## Mg4Zn2S4TeSe [Cm, No. 8]
DFT (r2SCAN) results
hole mass (harmonic mean over directions): 0.699 m_e
highest zone-centre vibration of the computed cell: 351.7 cm⁻¹
energy of mixing from Mg2ZnS2Se and Mg2ZnS2Te in the Cmc21 structure: 4.594 meV/atom

## Cs2MgPbS4 [I-42m, No. 121]
LDA+SOC results
hole mass (harmonic mean over directions): 0.604 m_e

## aurous bromide [I41/amd, No. 141]
GLLB-SC results
hole mass (harmonic mean over directions): 0.650 m_e

## LiRbTe [F-43m, No. 216]
DFT (LDA) results
remark: doubtful
hole mass (harmonic mean over directions): 6.741 m_e

## ordered ZnSe0.25Te0.75 [R3m, No. 160]
DFT (LDA) results
hole mass (harmonic mean over directions): 0.162 m_e
shear modulus (Hill average): 27.09 GPa
Young's modulus (Hill average): 70.36 GPa
elastic constant C11: 100.0 GPa
elastic constant C12: 39.74 GPa

## TiSnS4 [I-4, No. 82]
DFT (r2SCAN) results
hole mass (harmonic mean over directions): 0.942 m_e

## ordered ZnSe0.5Te0.5 [I-42d, No. 122]
DFT (PBEsol) results
hole mass (harmonic mean over directions): 0.221 m_e
shear modulus (Hill average): 26.30 GPa
Young's modulus (Hill average): 68.38 GPa
elastic constant C11: 79.33 GPa
elastic constant C12: 45.68 GPa

## SrBeSbH [P3m1, No. 156]
SOGGA11 results
hole mass (harmonic mean over directions): 1.433 m_e
shear modulus (Hill average): 34.94 GPa
Young's modulus (Hill average): 82.31 GPa
elastic constant C11: 104.2 GPa
elastic constant C12: 20.41 GPa

## Li2Ga2Se3Te [C2]
DFT (LDA) results
hole mass (harmonic mean over directions): 0.392 m_e

## AsSe5F [P1, No. 1]
r²SCAN+D3(BJ) results
hole mass (harmonic mean over directions): 0.677 m_e
shear modulus (Hill average): 7.01 GPa
Young's modulus (Hill average): 17.89 GPa
highest zone-centre vibration of the computed cell: 538.8 cm⁻¹
Poisson's ratio (Hill average): 0.276

## ordered Cu2ZnGeSe2.5S1.5 [P1, No. 1]
AM05 results
remark: doubtful: the gap is so narrow that the bands may be inverted
hole mass (harmonic mean over directions): 0.168 m_e

## Sr2Sc2O5 [P4/mmm, No. 123]
DFT (r2SCAN) results
remark: doubtful
hole mass (harmonic mean over directions): 1.182 m_e

## Ba2AuInO4 [P4/mmm]
DFT (LDA) results
remark: doubtful
hole mass (harmonic mean over directions): 0.615 m_e

## GeSi6C7 [I-4m2]
DFT (PBEsol) results
hole mass (harmonic mean over directions): 0.493 m_e
shear modulus (Hill average): 180.7 GPa
Young's modulus (Hill average): 424.1 GPa
elastic constant C11: 493.1 GPa
elastic constant C12: 23.26 GPa

## Ga4AlBN6 [R3, No. 146]
DFT (LDA) results
hole mass (harmonic mean over directions): 0.656 m_e

## CdAlSbS [R3m, No. 160]
AK13 results
hole mass (harmonic mean over directions): 0.306 m_e

## ordered In0.2Sc0.2Ga0.2Al0.4N [Cm, No. 8]
SG4 results
remark: doubtful
hole mass (harmonic mean over directions): 0.834 m_e

## K4AuCl3 [Pm-3m]
EV93 results
hole mass (harmonic mean over directions): 3.202 m_e

## Rb2Ag2HfS4 [C222, No. 21]
HLE17 results
hole mass (harmonic mean over directions): 1.123 m_e

## CsRb2LuI6 [R3, No. 146]
DFT (r2SCAN) results
remark: doubtful
hole mass (harmonic mean over directions): 5.523 m_e

## LuZrSbO6 [P312, No. 149]
vdW-DF2 results
remark: doubtful
hole mass (harmonic mean over directions): 2.288 m_e

## Mg4Bi2AsPO12 [Amm2, No. 38]
PBEsol+D3(BJ) results
remark: doubtful
hole mass (harmonic mean over directions): 2.157 m_e

## Cs2KAu3Br6 [C2/m, No. 12]
DFT (PBEsol) results
remark: doubtful
hole mass (harmonic mean over directions): 1.819 m_e

## KNa2As [Pmmn, No. 59]
DFT (LDA) results
remark: doubtful: the gap is so narrow that the bands may be inverted
hole mass (harmonic mean over directions): 0.191 m_e